Relaxed structures from a DFT study of the Zn vacancy at the threading mixed (a+c) dislocation in ZnO (P63mc)

They can include metastable forms and reference structures, such as a clean host or a free molecule. Learned potentials proposed many of the starting structures, and made any amorphous part.

The defect in the dipole's cell (O336Zn335), relaxed in r2SCAN:
671
Lattice="19.4025 -19.5811 2.2742 19.1206 19.5811 -3.3933 0 0 10.4225" pbc="T T T"
O 17.104 12.099 -2.013
O 23.556 12.127 -1.977
O 15.602 14.981 -1.976
O 21.905 9.299 -1.945
O 20.349 12.104 -1.924
O 18.889 14.915 -1.833
O 22.129 14.93 -1.818
Zn 28.352 7.53 -1.694
Zn 13.816 10.273 -1.655
Zn 26.73 10.265 -1.586
O 17.637 17.721 -1.641
O 20.856 17.719 -1.621
Zn 15.415 7.347 -1.506
Zn 15.464 13.066 -1.469
Zn 25.169 7.485 -1.393
Zn 17.026 10.206 -1.422
Zn 23.521 10.262 -1.369
Zn 25.18 13.067 -1.392
Zn 26.904 4.744 -1.266
Zn 18.703 7.416 -1.299
Zn 21.964 7.457 -1.259
Zn 20.285 10.229 -1.319
Zn 18.713 13.018 -1.303
Zn 21.959 13.044 -1.278
Zn 17.243 15.823 -1.2
Zn 20.53 4.666 -1.085
Zn 23.751 4.687 -1.109
Zn 20.507 15.828 -1.135
Zn 35.719 0.904 -1.034
Zn 32.556 1.222 -1.014
Zn 28.893 2.129 -0.971
Zn 25.765 1.921 -0.878
O 32.831 4.76 -0.872
Zn 19.249 18.623 -0.921
Zn 30.611 -0.48 -0.799
Zn 19.366 1.906 -0.807
Zn 22.57 1.903 -0.809
Zn 34.516 3.768 -0.615
Zn 21.334 -0.888 -0.471
Zn 24.529 -0.887 -0.494
Zn 27.675 -0.833 -0.541
O 8.444 1.943 -0.516
O 11.649 1.887 -0.527
O 7.203 4.707 -0.292
Zn 13.009 0.561 -0.21
O 31.703 -4.432 -0.126
Zn 26.578 -3.666 -0.132
O 10.542 4.624 -0.122
O 9.018 7.478 -0.081
Zn 29.881 -3.582 0.002
Zn 3.628 0.921 0.012
Zn 6.833 0.938 0.007
Zn 10.02 0.883 0.002
O 29.876 4.806 0.052
O 10.69 10.319 0.064
Zn 28.377 -6.439 0.189
Zn 17.038 -3.738 0.152
Zn 5.561 3.738 0.233
O 12.302 7.382 0.175
Zn 8.819 3.719 0.306
Zn 31.59 3.996 0.335
O 28.303 7.533 0.269
O 13.868 10.298 0.34
O 13.956 4.402 0.361
Zn 7.348 6.543 0.432
O 26.676 10.295 0.383
Zn 31.621 -6.35 0.473
Zn 12.12 3.576 0.521
O 15.476 7.355 0.493
O 15.508 13.105 0.521
O 12.345 -4.715 0.642
O 33.817 -1.751 0.613
Zn 10.586 6.47 0.607
O 25.147 7.481 0.576
O 17.061 10.225 0.567
O 23.497 10.281 0.605
O 25.127 13.116 0.583
Zn 15.584 -6.569 0.678
O 26.936 4.699 0.698
Zn 29.983 6.638 0.711
O 18.732 7.401 0.688
O 21.971 7.443 0.719
O 20.291 10.24 0.662
O 18.724 13.053 0.681
O 21.938 13.081 0.701
O 10.738 -7.469 0.81
O 17.26 4.548 0.789
Zn 12.228 9.278 0.802
O 17.264 15.885 0.79
O 20.491 15.883 0.848
Zn 33.333 -3.667 0.855
O 35.731 0.994 0.949
O 32.584 1.274 0.942
O 20.554 4.621 0.902
O 23.778 4.648 0.867
Zn 13.824 6.326 0.944
Zn 28.351 9.392 0.855
Zn 14.05 -3.92 1.047
O 28.967 2.026 0.989
Zn 13.801 12.194 0.964
O 30.595 -0.55 1.145
O 25.794 1.862 1.102
Zn 26.803 6.599 1.138
Zn 15.402 9.262 1.077
O 19.227 18.69 1.058
O 7.588 -7.459 1.201
Zn 12.423 -6.582 1.221
O 9.293 -4.676 1.22
O 16.172 1.721 1.195
O 19.386 1.832 1.18
O 22.595 1.849 1.175
Zn 25.137 9.35 1.158
Zn 17.07 12.1 1.208
Zn 15.563 14.946 1.239
Zn 28.632 3.933 1.347
Zn 17.084 6.472 1.264
Zn 18.664 9.295 1.26
Zn 21.919 9.326 1.292
Zn 20.337 12.104 1.307
Zn 23.568 12.131 1.262
Zn 10.809 -9.323 1.409
O 27.687 -0.89 1.419
Zn 35.469 -0.927 1.358
Zn 15.588 3.628 1.367
O 34.5 3.863 1.355
Zn 20.362 6.525 1.393
Zn 23.604 6.543 1.359
Zn 18.867 14.891 1.391
Zn 22.114 14.91 1.414
O 6.195 -4.63 1.478
O 11.328 -1.941 1.524
O 21.355 -0.958 1.514
O 24.559 -0.949 1.487
Zn 32.485 -0.672 1.517
Zn 25.415 3.755 1.514
O 14.928 -1.37 1.564
O 18.132 -1.017 1.57
Zn 18.915 3.73 1.57
Zn 22.188 3.742 1.605
Zn 17.623 17.675 1.587
Zn 20.833 17.685 1.607
Zn 9.245 -6.562 1.716
O 4.95 -1.828 1.747
O 8.158 -1.815 1.661
O 12.967 0.59 1.746
Zn 10.945 -3.83 1.77
O 23.371 -3.747 1.802
Zn 27.467 1.039 1.796
Zn 30.738 1.547 1.766
Zn 34.196 1.966 1.752
O 23.331 -14.882 1.94
O 20.146 -3.757 1.872
O 26.647 -3.722 1.862
Zn 17.829 0.909 1.939
Zn 21.006 0.95 1.915
Zn 24.224 0.962 1.886
O 20.104 -14.893 1.994
O 21.907 -6.544 2.038
O 25.155 -6.524 2.022
O 29.982 -3.616 2.01
O 3.652 0.965 1.994
O 6.862 0.989 1.988
O 10.04 0.958 1.975
O 16.939 -14.833 2.145
O 21.88 -12.115 2.094
O 25.133 -12.092 2.079
O 23.563 -9.32 2.1
O 16.974 -3.876 2.114
Zn 7.815 -3.705 2.096
Zn 29.369 -1.699 2.08
Zn 14.852 0.639 2.115
O 18.666 -12.099 2.244
O 20.331 -9.344 2.196
O 26.83 -9.286 2.154
O 18.695 -6.589 2.224
O 28.429 -6.443 2.177
Zn 4.619 -3.716 2.231
Zn 22.973 -1.849 2.229
Zn 26.173 -1.823 2.24
O 31.43 3.571 2.159
O 5.586 3.785 2.219
Zn 19.818 -18.689 2.308
Zn 19.775 -1.856 2.285
Zn 13.052 -1.453 2.348
O 8.861 3.785 2.297
Zn 16.591 -1.966 2.382
Zn 9.82 -0.967 2.35
Zn 6.572 -0.914 2.427
Zn 33.088 4.678 2.438
O 7.372 6.581 2.416
Zn 21.732 -15.874 2.517
O 15.466 -12.072 2.549
O 17.105 -9.329 2.461
O 31.678 -6.333 2.476
Zn 21.78 -4.645 2.536
Zn 25.01 -4.618 2.518
Zn 3.343 -0.933 2.465
O 12.203 3.677 2.526
Zn 18.531 -15.895 2.606
O 15.49 -6.538 2.643
O 10.628 6.504 2.596
Zn 20.296 -13.081 2.74
Zn 23.515 -13.055 2.664
Zn 25.196 -10.229 2.734
Zn 23.543 -7.438 2.682
Zn 26.789 -7.39 2.734
Zn 18.638 -4.693 2.711
Zn 28.327 -4.508 2.67
Zn 11.726 1.743 2.692
Zn 2.045 1.857 2.707
Zn 5.258 1.888 2.694
Zn 8.477 1.878 2.714
O 29.945 6.392 2.672
Zn 21.972 -10.268 2.761
Zn 28.433 -10.226 2.843
Zn 20.35 -7.476 2.79
O 12.271 9.277 2.798
O 28.291 9.27 2.819
Zn 18.766 -10.268 2.935
O 13.915 -9.294 2.889
Zn 30.031 -7.357 2.932
O 13.849 -3.661 2.901
O 33.409 -3.582 2.858
Zn 7.215 4.678 2.932
O 13.881 6.322 2.948
Zn 17.117 -13.057 2.961
O 13.862 12.178 2.963
O 12.283 -12.03 3.084
Zn 17.163 -7.473 3.078
Zn 31.596 -4.41 3.055
Zn 10.523 4.581 3.088
O 26.75 6.512 3.102
Zn 8.993 7.472 3.137
O 15.448 9.238 3.073
O 25.102 9.303 3.127
O 12.331 -6.496 3.189
Zn 15.509 -4.654 3.198
O 18.686 9.273 3.244
O 17.105 12.099 3.199
O 23.562 12.121 3.235
O 15.603 14.982 3.239
Zn 13.961 -13.016 3.332
Zn 15.582 -10.257 3.277
O 35.457 -0.85 3.333
O 28.6 3.797 3.302
O 17.123 6.43 3.255
O 23.577 6.484 3.333
O 21.913 9.297 3.268
Zn 10.649 10.324 3.281
O 20.352 12.103 3.288
O 10.729 -9.267 3.376
O 15.654 3.551 3.374
O 20.365 6.479 3.374
Zn 12.237 7.371 3.382
O 18.891 14.915 3.379
O 22.132 14.927 3.394
Zn 14.005 -7.46 3.547
O 32.44 -0.614 3.464
O 25.376 3.679 3.489
Zn 13.844 4.402 3.541
Zn 28.462 7.415 3.47
O 18.93 3.664 3.561
O 22.169 3.677 3.588
Zn 30.495 4.594 3.587
Zn 26.766 10.222 3.619
Zn 13.818 10.276 3.553
O 17.649 17.724 3.573
O 20.861 17.718 3.591
O 9.163 -6.492 3.684
O 10.805 -3.695 3.734
O 30.583 1.242 3.725
O 34.15 2.088 3.733
Zn 15.418 7.347 3.704
Zn 15.463 13.068 3.742
Zn 12.41 -10.208 3.756
O 27.368 0.951 3.784
Zn 25.21 7.474 3.827
Zn 17.028 10.206 3.789
Zn 23.537 10.254 3.841
Zn 25.195 13.049 3.818
Zn 12.511 -4.667 3.889
Zn 33.829 -1.865 3.857
O 17.791 0.839 3.917
O 20.965 0.876 3.897
O 24.161 0.886 3.87
Zn 27.002 4.737 3.892
Zn 18.71 7.414 3.912
Zn 20.292 10.226 3.892
Zn 18.716 13.017 3.908
Zn 21.966 13.039 3.933
O 29.198 -1.818 4.003
Zn 17.226 4.603 3.996
Zn 21.981 7.453 3.951
Zn 17.243 15.827 4.006
Zn 10.842 -7.439 4.055
O 7.731 -3.628 4.069
O 14.775 0.585 4.075
Zn 20.546 4.666 4.125
Zn 23.799 4.681 4.095
Zn 20.51 15.827 4.075
O 4.571 -3.656 4.209
O 22.928 -1.914 4.209
O 26.122 -1.896 4.216
Zn 35.692 0.927 4.172
Zn 32.484 1.288 4.239
Zn 28.928 2.086 4.217
O 19.835 -18.637 4.291
O 19.728 -1.927 4.264
O 12.968 -1.32 4.312
O 9.733 -0.877 4.337
Zn 25.765 1.936 4.349
O 32.708 4.858 4.314
Zn 19.257 18.625 4.291
O 16.595 -2.092 4.358
O 3.301 -0.87 4.445
O 6.506 -0.842 4.409
Zn 30.679 -0.641 4.353
Zn 16.157 1.857 4.404
Zn 19.366 1.907 4.406
Zn 22.568 1.91 4.406
O 21.744 -15.827 4.499
Zn 7.637 -7.453 4.451
Zn 9.328 -4.709 4.468
O 21.73 -4.683 4.512
O 24.997 -4.65 4.502
O 18.532 -15.832 4.585
O 23.521 -13.017 4.643
O 20.283 -13.039 4.717
O 21.953 -10.245 4.736
O 25.206 -10.206 4.716
O 23.528 -7.441 4.66
O 26.815 -7.386 4.72
Zn 6.192 -4.652 4.718
O 18.548 -4.748 4.678
O 28.381 -4.526 4.671
Zn 21.334 -0.885 4.741
Zn 24.523 -0.873 4.721
Zn 27.687 -0.794 4.686
O 1.999 1.912 4.686
O 5.219 1.94 4.674
O 8.443 1.942 4.695
O 11.65 1.885 4.684
Zn 34.338 3.836 4.661
O 28.464 -10.211 4.832
O 20.297 -7.482 4.76
Zn 11.25 -2.065 4.765
Zn 14.899 -1.291 4.799
Zn 18.117 -0.907 4.793
O 17.075 -13.007 4.929
O 18.721 -10.249 4.906
O 30.086 -7.364 4.929
Zn 8.121 -1.868 4.891
O 7.198 4.703 4.92
Zn 18.247 -17.734 5.036
O 17.077 -7.501 5.045
Zn 23.358 -3.682 5.023
Zn 4.922 -1.864 4.977
Zn 13.011 0.561 5.003
O 31.721 -4.433 5.079
Zn 20.152 -3.677 5.102
Zn 26.631 -3.654 5.054
O 10.54 4.62 5.089
O 9.015 7.468 5.13
Zn 20.156 -14.933 5.239
Zn 23.363 -14.912 5.173
O 15.507 -10.255 5.243
O 15.356 -4.766 5.152
Zn 3.623 0.924 5.223
Zn 6.832 0.939 5.218
Zn 10.021 0.883 5.213
O 13.883 -13.013 5.291
Zn 21.913 -12.121 5.331
Zn 25.139 -12.092 5.306
Zn 23.574 -9.295 5.332
Zn 21.918 -6.492 5.272
Zn 25.147 -6.474 5.252
Zn 29.996 -3.421 5.337
O 10.689 10.3 5.278
Zn 17.02 -14.904 5.421
Zn 20.369 -9.323 5.437
Zn 26.818 -9.26 5.372
Zn 28.411 -6.385 5.376
Zn 17.039 -3.742 5.363
Zn 5.553 3.739 5.444
O 12.302 7.374 5.386
O 28.292 7.512 5.437
Zn 18.729 -12.12 5.49
O 13.896 -7.507 5.512
Zn 18.738 -6.536 5.468
Zn 8.816 3.718 5.517
O 29.967 4.723 5.466
O 13.874 10.281 5.55
O 13.956 4.399 5.572
Zn 7.343 6.539 5.642
O 26.675 10.29 5.587
O 12.319 -10.27 5.72
Zn 17.178 -9.344 5.707
Zn 31.625 -6.34 5.685
Zn 12.12 3.574 5.732
O 15.478 7.349 5.704
O 15.512 13.096 5.733
Zn 15.55 -12.128 5.808
O 33.856 -1.747 5.843
Zn 10.585 6.466 5.818
O 25.156 7.476 5.796
O 17.064 10.22 5.778
O 23.499 10.279 5.815
O 25.128 13.113 5.792
Zn 15.584 -6.582 5.89
O 12.338 -4.733 5.851
O 26.892 4.698 5.861
Zn 29.974 6.606 5.868
O 18.734 7.399 5.899
O 21.973 7.44 5.929
O 20.293 10.238 5.872
O 18.727 13.051 5.892
O 21.939 13.08 5.911
O 10.742 -7.501 6.02
O 17.262 4.546 5.999
Zn 12.23 9.269 6.012
Zn 28.347 9.362 6.041
O 17.264 15.879 5.998
Zn 14.005 -9.355 6.131
Zn 33.328 -3.646 6.062
O 30.768 -1.481 6.094
O 20.556 4.619 6.111
O 23.781 4.638 6.073
O 20.491 15.881 6.059
O 35.713 1 6.157
O 32.466 1.21 6.23
O 29.004 1.912 6.18
Zn 13.825 6.322 6.155
Zn 13.812 12.173 6.176
Zn 12.448 -12.122 6.333
Zn 14.046 -3.947 6.253
O 25.825 1.849 6.332
Zn 15.408 9.253 6.289
O 19.22 18.684 6.272
O 7.601 -7.491 6.416
Zn 12.42 -6.598 6.434
O 9.296 -4.691 6.431
O 16.173 1.721 6.406
O 19.39 1.831 6.392
O 22.604 1.845 6.389
Zn 28.52 3.806 6.424
Zn 26.816 6.587 6.351
Zn 25.14 9.347 6.366
Zn 17.075 12.095 6.418
Zn 15.566 14.939 6.443
Zn 17.087 6.469 6.475
Zn 18.667 9.293 6.47
Zn 21.922 9.323 6.5
Zn 20.339 12.102 6.517
Zn 23.569 12.129 6.471
Zn 10.831 -9.357 6.627
Zn 35.481 -0.923 6.576
Zn 15.589 3.628 6.577
O 34.397 3.874 6.617
Zn 20.365 6.523 6.602
Zn 23.607 6.534 6.56
Zn 18.868 14.888 6.601
Zn 22.115 14.909 6.625
O 6.2 -4.643 6.69
O 11.331 -1.948 6.735
O 21.36 -0.959 6.725
O 24.573 -0.952 6.702
O 27.774 -0.94 6.668
Zn 32.411 -0.727 6.733
Zn 25.411 3.746 6.741
O 14.934 -1.36 6.777
O 18.137 -1.015 6.781
Zn 18.917 3.729 6.78
Zn 22.189 3.74 6.814
Zn 17.614 17.666 6.796
Zn 20.831 17.682 6.818
Zn 9.254 -6.58 6.926
O 8.161 -1.822 6.873
Zn 34.158 1.946 6.91
O 18.191 -17.667 7.014
Zn 10.945 -3.838 6.981
O 23.363 -3.748 7.009
O 4.954 -1.834 6.959
O 12.966 0.588 6.958
Zn 27.494 0.996 7.039
Zn 30.801 1.959 6.984
O 20.143 -3.757 7.082
O 26.628 -3.752 7.052
Zn 17.831 0.91 7.15
Zn 21.011 0.949 7.128
Zn 24.234 0.959 7.098
O 20.07 -14.897 7.213
O 23.317 -14.886 7.153
O 21.9 -6.547 7.249
O 25.144 -6.536 7.234
O 3.65 0.964 7.206
O 6.862 0.986 7.199
O 10.039 0.955 7.186
O 21.866 -12.121 7.306
O 25.123 -12.103 7.288
O 23.554 -9.328 7.31
O 16.973 -3.872 7.324
Zn 7.819 -3.714 7.306
Zn 14.851 0.641 7.327
O 31.138 3.858 7.341
O 16.857 -14.85 7.387
O 20.321 -9.348 7.408
O 26.818 -9.317 7.358
O 18.69 -6.589 7.435
O 28.407 -6.525 7.365
O 29.94 -3.8 7.36
Zn 4.625 -3.723 7.441
Zn 22.98 -1.849 7.44
Zn 26.188 -1.844 7.419
Zn 29.386 -1.845 7.413
O 5.581 3.784 7.43
Zn 19.805 -18.681 7.52
O 18.642 -12.105 7.459
Zn 19.779 -1.856 7.496
O 8.859 3.783 7.508
Zn 32.84 4.675 7.502
Zn 16.595 -1.963 7.591
Zn 13.058 -1.463 7.558
Zn 9.824 -0.972 7.56
Zn 6.576 -0.919 7.638
O 7.368 6.578 7.627
Zn 21.71 -15.871 7.729
O 17.095 -9.329 7.675
O 31.69 -6.38 7.688
Zn 21.774 -4.646 7.746
Zn 24.992 -4.628 7.726
Zn 3.349 -0.935 7.676
O 12.201 3.676 7.736
Zn 18.477 -15.887 7.823
O 15.418 -12.07 7.775
O 10.627 6.502 7.807
O 29.821 6.612 7.831
Zn 23.504 -13.059 7.875
Zn 25.184 -10.243 7.945
Zn 23.532 -7.446 7.893
Zn 26.765 -7.429 7.942
O 15.488 -6.53 7.854
Zn 18.636 -4.693 7.921
Zn 28.246 -4.618 7.864
Zn 11.725 1.741 7.903
Zn 2.041 1.857 7.917
Zn 5.258 1.885 7.905
Zn 8.477 1.875 7.925
Zn 20.277 -13.083 7.952
Zn 21.962 -10.273 7.972
Zn 20.344 -7.479 8.001
O 12.27 9.276 8.009
O 28.252 9.343 8.013
Zn 18.754 -10.272 8.148
Zn 28.429 -10.235 8.053
O 13.904 -9.28 8.095
Zn 30.028 -7.373 8.138
O 13.844 -3.657 8.101
O 33.401 -3.601 8.073
Zn 7.212 4.675 8.142
Zn 17.076 -13.056 8.16
O 13.878 6.321 8.16
O 13.858 12.177 8.179
O 12.253 -11.991 8.295
Zn 17.157 -7.472 8.29
Zn 31.601 -4.458 8.268
Zn 10.521 4.579 8.299
O 26.717 6.514 8.325
Zn 8.991 7.467 8.348
O 15.445 9.238 8.286
O 25.087 9.315 8.338
O 12.325 -6.49 8.401
Zn 15.508 -4.645 8.409
O 28.333 3.69 8.386
Zn 15.564 -10.257 8.487
Zn 29.95 4.812 8.535
O 17.118 6.43 8.466
O 23.551 6.482 8.536
O 18.682 9.274 8.455
Zn 10.646 10.318 8.489
Zn 13.892 -13.041 8.587
O 10.716 -9.255 8.59
O 35.431 -0.867 8.556
O 15.65 3.55 8.585
O 20.354 6.478 8.584
Zn 12.235 7.369 8.594
O 32.349 -0.647 8.683
O 25.309 3.664 8.714
Zn 14.003 -7.451 8.759
O 18.919 3.661 8.771
O 22.142 3.666 8.797
Zn 13.841 4.401 8.752
O 9.156 -6.488 8.892
O 10.803 -3.694 8.946
O 30.621 1.403 8.907
O 34.195 2.058 8.886
Zn 12.402 -10.186 8.974
Zn 33.787 -1.875 9.039
O 27.38 0.913 9.014
Zn 12.512 -4.662 9.102
O 17.79 0.838 9.128
O 20.962 0.871 9.108
O 24.158 0.869 9.079
Zn 17.22 4.603 9.208
Zn 10.835 -7.432 9.267
O 7.728 -3.627 9.278
O 14.773 0.588 9.288
O 4.571 -3.658 9.419
O 22.926 -1.92 9.42
O 26.121 -1.925 9.401
O 29.302 -1.866 9.376
O 19.825 -18.632 9.504
O 19.726 -1.928 9.475
O 12.968 -1.32 9.523
O 9.732 -0.877 9.548
O 16.594 -2.09 9.568
O 6.505 -0.842 9.62
Zn 16.157 1.858 9.615
O 21.731 -15.826 9.71
Zn 7.638 -7.461 9.656
Zn 9.325 -4.708 9.678
O 21.718 -4.689 9.722
O 24.967 -4.666 9.712
O 3.299 -0.873 9.657
O 18.499 -15.828 9.8
O 20.273 -13.04 9.927
O 23.514 -13.021 9.854
O 21.947 -10.251 9.947
O 25.195 -10.219 9.927
O 23.515 -7.451 9.871
O 26.79 -7.416 9.933
Zn 6.192 -4.656 9.927
O 18.543 -4.748 9.889
O 28.274 -4.605 9.867
O 2.007 1.91 9.896
O 5.222 1.941 9.885
O 28.459 -10.216 10.043
O 20.291 -7.486 9.971
Zn 11.25 -2.064 9.975
Zn 14.9 -1.288 10.007
Zn 18.117 -0.906 10.004
O 17.058 -13.005 10.129
O 18.715 -10.252 10.118
O 30.074 -7.366 10.144
Zn 8.12 -1.868 10.102
Zn 18.234 -17.731 10.249
Zn 23.339 -3.686 10.239
Zn 4.922 -1.867 10.188
O 17.073 -7.497 10.257
Zn 20.145 -3.677 10.315
Zn 20.134 -14.935 10.442
Zn 23.354 -14.916 10.383
O 15.351 -4.754 10.363
Zn 21.904 -12.126 10.542
Zn 25.132 -12.102 10.519
O 15.499 -10.247 10.454
Zn 23.567 -9.303 10.544
Zn 21.911 -6.496 10.484
Zn 25.132 -6.487 10.462
Zn 16.96 -14.905 10.599
O 13.843 -12.986 10.562
Zn 20.364 -9.327 10.648
Zn 26.807 -9.283 10.589
Zn 18.714 -12.127 10.697
O 13.897 -7.492 10.723
Zn 18.735 -6.536 10.679
O 12.311 -10.218 10.939
Zn 17.174 -9.342 10.915
Zn 15.54 -12.126 11.002
Zn 14.009 -9.337 11.346
Zn 12.402 -12.066 11.542
O 18.205 -17.673 12.227
